DFT results

| compound | symmetry | method | result |
|---|---|---|---|
| TaVPt6 | P4/mmm | DFT-r2SCAN | elastic constant (C11) 372 GPa; elastic constant (C12) 203 GPa; elastic constant (C13) 205 GPa; elastic constant (C33) 366 GPa; elastic constant (C44) 139 GPa; elastic constant (C66) 143 GPa |
| InZnTiMg | #47 | DFT-r2SCAN | resistivity times mean free path along worst axis 39.8 ×10⁻¹⁶ Ω m² |
| Sn₂InPd₂ | #59 | DFT-r2SCAN | mean Bader basin volume (Pd) 19.8 Å³; mean Bader basin volume (In) 19.0 Å³; mean Bader basin volume (Sn) 22.3 Å³ |
| TaNaS₆ | #9 | DFT-r2SCAN | energy above hull 10 meV/atom; cohesive energy 4.10 eV/atom; density 3.81 g/cm³; formation energy with spin-orbit coupling -0.756 eV/atom |
| Li4GdOsO6 | C2 | DFT-HSE06 | theoretical least direct gap 2.84 eV |
| cuprous aluminum chloride | #112 | DFT-r2SCAN | electron mass (in the ab plane) 0.44 m_e; electron mass (along c) 0.40 m_e |
| Pd4CuAl5 | P4/mmm | DFT-r2SCAN | mean Bader charge (Pd) -1.86 e; mean Bader charge (Cu) -1.26 e; mean Bader charge (Al) 1.74 e |
| K2Sc(CO3)(PO4) | P21/m | DFT-r2SCAN | distance to the next valence band 0.00 eV |